Crystal & System & Theory & Remark & Segregation energy from the film's middle (negative if favorable) [eV per In] \\
\hline
unsupported (001) nanosheet comprising 6 cationic layers of m-Hf0.5Zr0.5O2 (P21/c) & Hf/Zr planar ordering, 2×1 surface supercell, bare, 2 In_Hf and 1 V_O per 53 Å² cell, dopants in the outermost cation layer at the face that was at the lower vacuum level before doping & PBEsol on r2SCAN+rVV10 geometries & the same calculation in r2SCAN+rVV10 missed its lab check & -0.871 \\